## beta-gallium oxide, Ga vacancy complexed with substitutional S on the O site, charge state 0, S = 1/2, at the Ga site coordinated by 4 O (mean bond length 1.84 Å) and the O site coordinated by 3 Ga (mean bond length 1.87 Å), approximately C1 symmetry
DD-PBE0 on HSE06 geometries results
remark: a lower, rearranged state exists
N↑ − N↓ summed over all Ga atoms: 0.03 electrons
N↑ − N↓ summed over all O atoms: 0.41 electrons
N↑ − N↓ summed over all S atoms: 0.56 electrons

## monoclinic zirconia, O vacancy complexed with substitutional Ga on the Zr site, 0 charge state, spin-1/2, at the O site with 3 Zr neighbors at an average distance of 2.09 Å, near-C1 symmetry
PBEsol on HSE06 geometries results
remark: this charge is never the stable one
N↑ − N↓ summed over all Ga atoms: 0.12 electrons
N↑ − N↓ summed over all O atoms: 0.35 electrons
N↑ − N↓ summed over all Zr atoms: 0.53 electrons